Calculated properties

| Formula | Space group | System | Functional | Remark | Result |
|---|---|---|---|---|---|
| In interstitial in a-CaMgSi2O6 | - | mean of per-cell minimum-energy sites | PBEsol on r²SCAN geometries | not checked against measurements; a learned potential made the glass | (3+/1+) charge transition level above the VBM 1.71 eV; (1+/0) charge transition level above the VBM 3.87 eV |
| monoclinic ZrO2 | P21/c | nitrogen–lanthanum complex (N_O–La_Zr), lowest-energy configuration for each charge state | HSE06 hybrid DFT | not checked against measurements | relaxation volume for q = +3, E_F at the VBM 20.0 Å³; defect relaxation volume in charge state +3 at E_F = E_CBM 18.3 Å³ |